Relaxed structures from a DFT study of these cases:
- Al on Ga's site with added H near the interface of amorphous SiO2 on β-Ga2O3(-201)
- Al on Ga's site near the interface of amorphous SiO2 on β-Ga2O3(-201)

They can include metastable forms and reference structures, such as a clean host or a free molecule. Learned potentials proposed many of the starting structures, and made any amorphous part.

A periodic cell (Ga60HO156Si33, charge +1), relaxed in r2SCAN:
250
Lattice="10.5862 0 0 0.3246 10.5813 0 0 0 27.0751" pbc="T T T"
Ga 4.101 6.858 0.295
Ga 8 0.615 0.365
Ga 10.268 2.912 0.629
Ga 1.763 4.786 0.68
O 9.786 1.13 0.842
O 3.515 5.19 0.85
O 5.825 7.196 0.903
O 8.055 9.418 0.899
O 1.428 3.053 1.124
O 8.97 6.553 1.05
O 2.072 0.348 1.223
Ga 6.381 8.861 1.31
O 10.767 8.903 1.269
O 6.952 1.657 1.419
O 3.043 8.02 1.39
O 4.121 2.402 1.477
O 6.299 4.5 1.462
O 5.142 10.133 1.528
O 9.081 3.874 1.584
O 0.846 5.99 1.702
Ga 4.56 4.114 2.21
Ga 0.158 0.102 2.273
Ga 5.322 1.236 2.334
Ga 7.447 3.258 2.3
Ga 6.588 6.13 2.328
Ga 9.039 8.482 2.272
Ga 2.478 2.117 2.401
Ga 1.482 7.569 2.424
Ga 3.528 9.63 2.409
Ga 9.699 5.48 2.528
O 7.202 8.024 2.981
O 0.795 1.543 3.321
O 1.716 9.336 3.335
O 9.531 10.076 3.268
O 2.988 3.696 3.41
O 5.086 5.701 3.396
O 10.05 7.308 3.414
O 3.49 0.765 3.459
O 5.787 2.896 3.456
O 7.961 5.34 3.452
O 6.359 0.131 3.656
O 8.525 2.308 3.672
O 4.531 8.573 3.696
O 10.712 4.411 3.751
O 2.316 6.569 3.806
Ga 8.035 0.628 4.161
Ga 10.23 2.706 4.188
Ga 1.847 4.844 4.22
Ga 4.048 6.897 4.26
Ga 6.196 9.068 4.257
Ga 1.561 9.442 5.221
Ga 3.416 0.965 5.291
Ga 5.597 3.108 5.255
Ga 7.781 5.244 5.287
Ga 9.951 7.336 5.274
O 5.088 1.444 5.892
O 7.278 3.582 5.888
O 9.461 5.679 5.912
O 1.032 7.803 5.877
O 3.222 9.879 5.886
O 0.06 0.056 6.005
O 6.588 6.442 6.021
O 8.734 8.528 5.978
O 7.888 0.736 6.054
O 2.261 2.162 6.083
O 10.09 2.832 6.071
O 4.448 4.284 6.082
O 1.684 4.94 6.094
O 3.859 7.064 6.112
O 6.019 9.202 6.096
Ga 9.41 10.051 7.006
Ga 6.109 0.388 7.099
Ga 0.691 1.585 7.06
Ga 8.304 2.479 7.071
Ga 2.894 3.702 7.09
Ga 10.516 4.564 7.095
Ga 5.056 5.824 7.089
Ga 2.097 6.694 7.077
Ga 7.217 7.936 7.079
Ga 4.249 8.835 7.13
O 9.49 1.235 8.086
O 1.106 3.329 8.147
O 3.286 5.441 8.11
O 0.562 6.088 8.136
O 5.46 7.594 8.106
O 2.705 8.225 8.135
O 7.645 9.684 8.06
O 6.766 1.895 8.191
O 8.962 3.962 8.18
O 4.887 10.411 8.184
O 1.665 0.511 8.324
O 6.104 4.774 8.327
O 8.257 6.849 8.308
O 10.406 8.969 8.262
O 3.906 2.66 8.379
Ga 9.964 7.279 8.827
Ga 3.318 1.002 8.936
Ga 5.592 3.124 8.933
Ga 7.794 5.172 8.906
Ga 1.51 9.402 8.862
Ga 9.358 1.374 9.922
Ga 7.605 9.695 9.9
H 5.543 0.61 9.968
Ga 0.962 3.446 10.013
Ga 3.126 5.548 9.955
Ga 5.268 7.708 9.961
O 7.004 8.076 10.434
O 9.223 10.266 10.434
O 4.817 6.001 10.464
O 0.425 1.795 10.588
O 2.641 3.896 10.597
O 6.101 0.351 10.714
O 2.034 6.794 10.749
O 9.834 7.317 10.689
O 1.347 9.446 10.707
O 3.19 1.136 10.783
O 5.604 3.233 10.817
O 7.664 5.193 10.788
O 4.224 8.957 10.753
O 10.372 4.595 10.91
O 8.323 2.305 11.267
Ga 8.002 7.023 11.627
Ga 10.262 9.167 11.641
Ga 0.519 6.183 11.69
Ga 5.726 4.953 11.775
Ga 2.696 8.361 11.754
Ga 1.484 0.712 11.895
Ga 3.555 2.813 11.975
Ga 8.813 4.143 11.965
Ga 6.467 1.969 12.081
Ga 4.596 10.428 12.093
O 8.66 8.658 12.46
O 6.385 6.467 12.634
O 10.4 0.171 12.666
O 4.788 1.562 12.75
O 2.893 10.001 12.741
O 4.215 4.415 12.829
O 0.712 7.855 12.833
Ga 9.146 1.41 12.944
O 1.959 2.307 12.914
O 1.448 5.151 12.997
O 8.985 5.936 12.95
O 3.67 7.277 12.994
O 6.962 3.643 13.178
O 5.728 9.377 13.197
O 7.483 0.738 13.291
O 9.708 3.108 13.337
Ga 3.114 5.683 13.62
Ga 7.51 9.502 13.574
Ga 0.872 3.537 13.735
Ga 5.402 7.625 13.724
Si 8.423 6.551 14.433
O 7.397 7.834 14.531
Si 0.569 7.872 14.473
Si 6.976 3.841 14.844
O 0.866 9.372 14.942
O 9.789 7.202 15.047
O 1.682 6.847 15.05
O 7.789 5.228 15.152
O 0.741 4.189 15.439
O 4.824 7.224 15.391
O 7.652 2.517 15.503
O 5.488 3.944 15.503
O 9.233 0.365 15.594
O 3.147 5.138 15.641
Si 1.509 5.488 15.957
Si 0.47 10.432 16.092
O 1.115 1.146 16.276
Si 8.09 1.24 16.392
O 3.209 2.772 16.408
Si 4.166 4.066 16.413
Si 4.837 8.019 16.759
O 3.89 9.361 16.826
O 6.834 0.332 16.872
O 6.364 8.467 17.14
Si 2.088 1.997 17.29
O 0.949 5.941 17.37
O 0.495 9.546 17.429
O 8.895 1.698 17.701
O 4.46 4.548 17.932
O 4.219 7.117 17.972
Si 6.733 9.781 18
O 2.988 1.041 18.202
O 8.077 4.124 18.154
O 1.269 2.952 18.315
Si 3.789 10.1 18.283
O 9.118 6.415 18.663
Si 4.848 5.892 18.802
O 6.45 6.108 18.774
Si 10.738 6.268 18.75
O 5.343 10.126 18.817
Si 8.425 2.712 18.855
Si 0.979 9.202 18.939
O 7.984 9.529 19.006
Si 7.879 5.451 19.072
O 2.571 9.422 19.136
O 0.719 7.657 19.296
O 7.05 2.183 19.538
Si 0.595 3.441 19.723
O 0.508 5.054 19.733
O 9.689 2.821 19.849
O 10.542 10.104 19.828
O 4.285 5.895 20.316
Si 8.993 9.8 20.26
O 7.879 4.968 20.614
Si 6.926 1.553 21.041
O 8.096 0.458 21.099
O 1.386 3.053 21.051
O 5.479 0.874 21.271
O 9.089 8.559 21.298
O 3.3 10.29 21.717
Si 4.375 5.596 21.927
Si 7.284 4.357 22.001
O 7.311 2.739 22.064
O 5.721 4.731 22.149
Si 4.124 0.823 22.156
O 3.537 2.308 22.156
Si 2.326 3.342 22.33
O 3.012 4.805 22.328
O 0.872 8.798 22.529
Si 9.811 8.667 22.756
Si 2.152 9.786 22.814
O 4.499 6.885 22.907
O 8.256 4.933 23.147
O 1.177 0.593 23.296
O 9.27 10.02 23.488
O 9.303 7.36 23.57
O 4.537 0.525 23.69
O 1.465 3.104 23.71
O 3.051 9.198 24.019
Si 8.253 6.229 24.115
O 6.714 6.641 24.245
Si 0.917 1.732 24.387
Si 5.205 7.188 24.369
O 5.517 8.769 24.644
Si 4.393 9.9 24.64
O 9.924 1.617 24.744
Si 8.991 0.259 24.88
O 8.705 5.804 25.593
O 4.265 6.684 25.572
O 7.671 0.74 25.651
O 1.666 1.438 25.812
O 9.918 9.715 25.908
O 4.078 10.473 26.125
O 0.225 7.24 26.305
O 1.798 9.384 26.334
Si 2.255 0.179 26.662
O 10.707 4.648 26.707
Si 0.364 8.792 26.687
Si 9.774 6.052 26.75

A periodic cell (Ga60HO156Si33, charge +1), relaxed in r2SCAN:
250
Lattice="10.5862 0 0 0.3246 10.5813 0 0 0 27.0751" pbc="T T T"
Ga 4.098 6.84 0.293
Ga 7.995 0.595 0.37
Ga 10.259 2.897 0.627
Ga 1.754 4.771 0.682
O 9.78 1.114 0.847
O 3.508 5.173 0.85
O 5.822 7.173 0.908
O 8.048 9.396 0.902
O 1.419 3.038 1.125
O 8.961 6.54 1.053
O 2.071 0.335 1.227
Ga 6.376 8.839 1.322
O 10.766 8.887 1.27
O 6.948 1.624 1.44
O 3.044 8.001 1.397
O 4.116 2.38 1.485
O 6.292 4.464 1.469
O 5.139 10.112 1.544
O 9.071 3.855 1.588
O 0.834 5.977 1.702
Ga 4.55 4.091 2.214
Ga 0.154 0.086 2.271
Ga 7.442 3.232 2.312
Ga 6.586 6.101 2.322
Ga 9.034 8.458 2.268
Ga 5.314 1.215 2.352
Ga 2.469 2.099 2.401
Ga 1.475 7.555 2.421
Ga 3.524 9.61 2.417
Ga 9.689 5.463 2.532
O 7.194 8.006 2.991
O 0.791 1.524 3.325
O 1.713 9.32 3.336
O 9.53 10.053 3.266
O 2.976 3.68 3.409
O 5.082 5.673 3.386
O 10.033 7.29 3.421
O 3.488 0.749 3.47
O 5.775 2.859 3.48
O 7.95 5.318 3.454
O 6.35 0.109 3.688
O 8.522 2.284 3.678
O 10.704 4.392 3.749
O 4.525 8.553 3.715
O 2.307 6.55 3.799
Ga 8.038 0.6 4.156
Ga 10.226 2.688 4.189
Ga 1.835 4.828 4.219
Ga 4.041 6.866 4.238
Ga 6.194 9.041 4.277
Ga 1.538 9.425 5.219
Ga 3.4 0.948 5.298
Ga 5.592 3.064 5.281
Ga 7.763 5.231 5.292
Ga 9.921 7.329 5.283
O 7.274 3.561 5.885
O 9.447 5.662 5.908
O 1.013 7.782 5.864
O 3.204 9.862 5.888
O 0.046 0.045 5.999
O 5.065 1.4 5.956
O 6.574 6.436 6.023
O 8.703 8.523 5.999
O 7.893 0.713 6.052
O 2.252 2.153 6.082
O 10.084 2.824 6.072
O 4.438 4.258 6.071
O 1.67 4.928 6.093
O 3.849 7.015 6.093
O 5.977 9.202 6.127
Ga 4.207 8.721 7.039
Ga 9.407 10.04 7.032
Ga 6.188 0.372 7.08
Ga 0.673 1.579 7.056
Ga 8.308 2.48 7.083
Ga 2.883 3.7 7.089
Ga 10.502 4.555 7.105
Ga 5.059 5.777 7.097
Ga 2.063 6.663 7.082
Ga 7.2 7.921 7.124
O 9.491 1.223 8.084
O 3.283 5.428 8.111
O 0.538 6.078 8.137
O 5.443 7.569 8.105
O 2.681 8.203 8.092
O 7.587 9.684 8.106
O 6.775 1.877 8.17
O 1.11 3.322 8.158
O 8.963 3.948 8.187
O 10.406 8.951 8.246
O 1.654 0.506 8.306
O 6.111 4.726 8.32
O 8.252 6.816 8.3
O 4.762 10.364 8.285
O 3.925 2.661 8.356
Ga 9.944 7.277 8.84
Ga 1.51 9.39 8.844
Ga 7.789 5.147 8.927
Ga 3.212 1.129 9.007
Ga 5.612 3.072 8.977
H 4.874 9.881 9.139
Ga 9.375 1.357 9.935
Ga 0.949 3.456 10.038
Ga 3.14 5.518 9.969
Ga 5.331 7.597 9.989
Ga 7.491 9.81 9.995
O 7.041 8.075 10.404
O 9.208 10.251 10.403
O 4.842 5.923 10.474
O 0.445 1.786 10.579
O 2.645 3.874 10.61
O 4.266 8.943 10.603
O 2.053 6.787 10.734
O 9.848 7.317 10.691
O 1.356 9.429 10.68
O 5.997 0.361 10.808
O 3.154 1.176 10.815
O 5.631 3.234 10.829
O 7.68 5.199 10.795
O 10.368 4.599 10.931
O 8.339 2.292 11.268
Ga 8.017 7.039 11.632
Ga 10.263 9.173 11.619
Ga 0.532 6.194 11.694
Ga 2.742 8.38 11.691
Ga 5.767 4.91 11.839
Ga 1.514 0.719 11.931
Ga 6.455 1.847 11.972
Ga 8.793 4.142 11.998
Ga 4.711 10.471 11.986
Ga 3.559 2.829 12.051
O 8.672 8.669 12.46
O 10.416 0.174 12.647
O 6.387 6.493 12.613
O 2.986 9.997 12.659
O 4.79 1.602 12.79
O 0.721 7.869 12.822
O 4.213 4.44 12.861
O 3.691 7.296 12.946
Ga 9.154 1.41 12.957
O 1.953 2.313 12.957
O 1.459 5.161 12.997
O 8.995 5.953 12.96
O 6.989 3.705 13.166
O 5.739 9.381 13.178
O 7.502 0.749 13.332
O 9.714 3.109 13.35
Ga 3.114 5.727 13.623
Ga 7.516 9.516 13.568
Ga 5.41 7.646 13.711
Ga 0.868 3.559 13.752
Si 8.442 6.574 14.442
O 7.409 7.848 14.532
Si 0.587 7.895 14.459
Si 6.995 3.871 14.835
O 0.893 9.393 14.934
O 1.703 6.864 15.032
O 9.81 7.232 15.05
O 7.811 5.255 15.17
O 4.813 7.247 15.373
O 7.664 2.544 15.496
O 5.505 3.975 15.497
O 0.744 4.219 15.451
O 9.258 0.392 15.587
O 3.158 5.16 15.652
Si 1.524 5.515 15.959
Si 0.49 10.449 16.088
O 1.137 1.161 16.278
Si 8.102 1.261 16.375
O 3.228 2.791 16.407
Si 4.184 4.086 16.409
Si 4.839 8.035 16.746
O 3.893 9.377 16.823
O 6.853 0.342 16.857
O 6.368 8.481 17.125
Si 2.109 2.015 17.289
O 0.962 5.982 17.368
O 0.507 9.561 17.424
O 8.899 1.717 17.692
O 4.481 4.562 17.931
O 4.228 7.13 17.961
Si 6.745 9.793 17.983
O 3.008 1.06 18.204
O 8.072 4.141 18.154
O 1.285 2.967 18.315
Si 3.802 10.116 18.279
O 9.129 6.428 18.667
Si 8.427 2.728 18.846
Si 4.857 5.909 18.799
O 6.458 6.135 18.786
Si 10.749 6.289 18.751
O 5.358 10.139 18.806
Si 0.989 9.22 18.936
O 7.994 9.537 18.994
Si 7.885 5.467 19.073
O 2.581 9.442 19.133
O 0.726 7.677 19.303
O 7.055 2.192 19.534
Si 0.602 3.456 19.717
O 0.525 5.069 19.727
O 9.694 2.84 19.838
O 10.547 10.12 19.824
O 4.285 5.909 20.311
Si 8.998 9.809 20.251
O 7.887 4.98 20.615
Si 6.928 1.56 21.034
O 8.096 0.462 21.095
O 1.382 3.063 21.053
O 5.48 0.883 21.271
O 9.093 8.568 21.292
O 3.303 10.293 21.72
Si 4.375 5.602 21.92
Si 7.287 4.363 21.995
O 7.312 2.745 22.059
O 5.723 4.739 22.142
Si 4.127 0.826 22.157
O 3.533 2.309 22.161
Si 2.325 3.347 22.33
O 3.015 4.807 22.326
O 0.873 8.8 22.53
Si 9.811 8.671 22.75
Si 2.152 9.789 22.813
O 4.497 6.887 22.906
O 8.255 4.935 23.147
O 1.172 0.596 23.294
O 9.272 10.023 23.489
O 9.3 7.365 23.566
O 4.54 0.525 23.692
O 1.466 3.106 23.714
O 3.048 9.204 24.023
Si 8.252 6.232 24.111
O 6.713 6.643 24.245
Si 0.918 1.732 24.388
Si 5.204 7.187 24.367
O 5.514 8.767 24.648
Si 4.394 9.902 24.64
O 9.926 1.615 24.755
Si 8.994 0.256 24.883
O 8.703 5.806 25.591
O 4.266 6.677 25.572
O 7.673 0.732 25.658
O 1.668 1.43 25.814
O 9.919 9.707 25.909
O 4.08 10.469 26.13
O 0.226 7.228 26.31
O 1.801 9.373 26.34
Si 2.256 0.171 26.664
O 10.697 4.635 26.71
Si 0.365 8.782 26.686
Si 9.77 6.043 26.751

A periodic cell (Ga60HO156Si33, charge +1), relaxed in r2SCAN:
250
Lattice="10.5862 0 0 0.3246 10.5813 0 0 0 27.0751" pbc="T T T"
Ga 4.09 6.834 0.294
Ga 7.995 0.595 0.379
Ga 10.262 2.886 0.635
Ga 1.751 4.764 0.69
O 9.783 1.103 0.856
O 3.504 5.166 0.855
O 5.816 7.165 0.9
O 8.05 9.395 0.907
O 1.421 3.03 1.134
O 8.956 6.522 1.062
O 2.073 0.328 1.23
Ga 6.374 8.831 1.294
O 10.755 8.88 1.277
O 6.955 1.629 1.449
O 3.034 7.998 1.391
O 4.123 2.377 1.488
O 6.294 4.469 1.468
O 5.145 10.108 1.538
O 9.079 3.839 1.605
O 0.831 5.97 1.708
Ga 4.553 4.092 2.213
Ga 0.151 0.072 2.282
Ga 7.443 3.238 2.325
Ga 6.583 6.1 2.329
Ga 9.031 8.455 2.279
Ga 5.32 1.209 2.352
Ga 2.478 2.09 2.405
Ga 1.476 7.547 2.427
Ga 3.523 9.607 2.413
Ga 9.689 5.454 2.543
O 7.198 7.984 2.974
O 0.797 1.509 3.328
O 1.7 9.312 3.337
O 9.522 10.05 3.287
O 2.982 3.672 3.414
O 5.076 5.676 3.394
O 10.023 7.277 3.429
O 3.495 0.742 3.467
O 5.787 2.871 3.476
O 7.944 5.285 3.467
O 6.356 0.102 3.683
O 8.521 2.284 3.711
O 4.525 8.542 3.689
O 10.71 4.383 3.758
O 2.306 6.543 3.804
Ga 8.03 0.601 4.186
Ga 10.24 2.675 4.186
Ga 1.842 4.819 4.227
Ga 6.197 9.021 4.24
Ga 4.036 6.872 4.256
Ga 1.521 9.421 5.226
Ga 3.403 0.929 5.303
Ga 5.579 3.078 5.27
Ga 7.767 5.198 5.307
Ga 9.923 7.314 5.291
O 5.079 1.415 5.914
O 7.257 3.534 5.941
O 9.45 5.643 5.914
O 1.011 7.772 5.872
O 3.195 9.839 5.86
O 0.029 0.038 6.031
O 6.578 6.405 6.019
O 8.716 8.514 6.004
O 7.85 0.742 6.101
O 2.247 2.139 6.072
O 10.107 2.8 6.073
O 4.43 4.255 6.087
O 1.672 4.918 6.101
O 3.84 7.032 6.106
O 6.017 9.142 6.074
Ga 6.064 0.269 7.049
Ga 8.395 2.461 7.021
Ga 0.714 1.548 7.087
Ga 2.868 3.676 7.096
Ga 10.512 4.552 7.117
Ga 5.04 5.803 7.085
Ga 2.074 6.666 7.085
Ga 7.203 7.897 7.105
Ga 4.209 8.785 7.118
Ga 9.383 10.026 7.064
O 9.46 1.223 8.118
O 3.279 5.412 8.124
O 0.544 6.069 8.144
O 5.45 7.551 8.092
O 2.68 8.185 8.127
O 7.613 9.689 8.095
O 4.845 10.341 8.099
O 1.091 3.307 8.157
O 8.943 3.931 8.168
O 1.692 0.478 8.332
O 6.097 4.746 8.311
O 8.253 6.806 8.303
O 10.41 8.938 8.261
O 6.639 1.87 8.35
O 3.861 2.616 8.367
Ga 9.946 7.264 8.847
Ga 7.784 5.136 8.923
Ga 1.51 9.377 8.873
Ga 3.376 0.925 8.971
Ga 5.426 3.224 9.031
H 6.67 1.346 9.191
Ga 9.406 1.332 9.977
Ga 0.984 3.434 10.038
Ga 3.123 5.552 9.981
Ga 5.276 7.67 9.954
Ga 7.509 9.748 9.989
O 7.005 8.058 10.414
O 9.222 10.223 10.404
O 4.829 5.967 10.474
O 0.471 1.773 10.591
O 2.666 3.886 10.611
O 6.097 0.461 10.68
O 9.832 7.297 10.697
O 4.213 8.943 10.678
O 1.344 9.428 10.708
O 3.192 1.139 10.787
O 7.673 5.185 10.792
O 2.025 6.792 10.754
O 5.583 3.267 10.863
O 10.377 4.572 10.928
O 8.345 2.291 11.272
Ga 8.003 7.021 11.625
Ga 10.259 9.163 11.639
Ga 0.512 6.176 11.704
Ga 2.713 8.375 11.742
Ga 5.735 4.941 11.849
Ga 1.516 0.708 11.924
Ga 6.472 1.852 11.992
Ga 3.58 2.818 12.029
Ga 8.797 4.129 11.991
Ga 4.666 10.46 11.95
O 8.658 8.656 12.453
O 6.392 6.482 12.642
O 10.408 0.173 12.657
O 2.96 10.005 12.702
O 4.803 1.567 12.765
O 0.711 7.859 12.838
O 1.968 2.31 12.936
O 4.207 4.431 12.88
Ga 9.156 1.403 13.003
O 1.45 5.155 13.008
O 8.99 5.943 12.957
O 3.673 7.282 12.975
O 5.744 9.377 13.12
O 6.984 3.679 13.169
O 7.498 0.739 13.338
O 9.717 3.105 13.359
Ga 3.106 5.711 13.644
Ga 7.508 9.507 13.564
Ga 0.879 3.543 13.749
Ga 5.394 7.657 13.705
Si 8.424 6.57 14.436
Si 0.572 7.881 14.475
O 7.399 7.853 14.536
Si 6.987 3.86 14.835
O 0.88 9.38 14.948
O 1.686 6.851 15.051
O 9.791 7.219 15.054
O 7.795 5.249 15.164
O 4.814 7.257 15.374
O 7.662 2.538 15.502
O 5.499 3.962 15.502
O 0.754 4.193 15.455
O 9.258 0.396 15.589
O 3.156 5.157 15.667
Si 1.516 5.496 15.971
Si 0.486 10.444 16.096
O 1.137 1.152 16.284
Si 8.1 1.257 16.384
O 3.225 2.783 16.416
Si 4.182 4.078 16.418
Si 4.837 8.034 16.752
O 3.89 9.376 16.832
O 6.852 0.337 16.865
O 6.365 8.476 17.135
Si 2.104 2.01 17.297
O 0.949 5.957 17.379
O 0.497 9.56 17.436
O 8.897 1.712 17.701
O 4.482 4.554 17.939
O 4.225 7.122 17.963
Si 6.742 9.789 17.993
O 3.002 1.057 18.217
O 8.069 4.135 18.162
O 1.278 2.962 18.32
Si 3.798 10.113 18.289
O 9.124 6.421 18.682
Si 4.854 5.904 18.804
O 6.455 6.131 18.795
Si 10.744 6.278 18.763
O 5.355 10.136 18.815
Si 8.424 2.721 18.855
Si 0.984 9.213 18.944
O 7.991 9.532 19.002
Si 7.88 5.46 19.083
O 2.577 9.436 19.14
O 0.726 7.668 19.304
O 7.052 2.184 19.541
Si 0.599 3.448 19.726
O 0.521 5.062 19.743
O 9.691 2.833 19.848
O 10.544 10.11 19.837
O 4.279 5.903 20.316
Si 8.993 9.801 20.261
O 7.881 4.97 20.624
Si 6.922 1.552 21.041
O 8.089 0.454 21.104
O 1.383 3.049 21.057
O 5.472 0.878 21.273
O 9.086 8.559 21.3
O 3.295 10.286 21.726
Si 4.369 5.594 21.925
Si 7.279 4.354 22.004
O 7.305 2.736 22.067
O 5.716 4.73 22.147
Si 4.122 0.817 22.164
O 3.529 2.3 22.179
Si 2.32 3.338 22.338
O 3.008 4.8 22.33
O 0.865 8.793 22.538
Si 9.803 8.662 22.759
Si 2.145 9.781 22.819
O 4.492 6.88 22.91
O 8.249 4.925 23.155
O 1.167 0.587 23.303
O 9.262 10.015 23.496
O 9.292 7.356 23.574
O 4.542 0.508 23.695
O 1.456 3.099 23.719
O 3.043 9.193 24.026
Si 8.246 6.222 24.119
O 6.706 6.63 24.255
Si 0.911 1.726 24.395
Si 5.196 7.174 24.374
Si 4.389 9.889 24.645
O 5.508 8.753 24.661
O 9.919 1.606 24.761
Si 8.985 0.247 24.89
O 8.7 5.794 25.598
O 4.253 6.663 25.573
O 7.667 0.727 25.667
O 1.662 1.425 25.82
O 9.909 9.695 25.913
O 4.072 10.461 26.132
O 10.805 7.22 26.319
O 1.79 9.368 26.343
Si 2.249 0.163 26.667
O 10.694 4.624 26.718
Si 0.355 8.774 26.693
Si 9.765 6.031 26.76
